We ran DFT (PBEsol) on La4Sc2O9 in Cm (remark: doubtful: the cell and its end members may not have kept one structure) and found that its mixing energy relative to Sc2O3 and La2O3 in the C2/m structure is 65.53 meV per atom.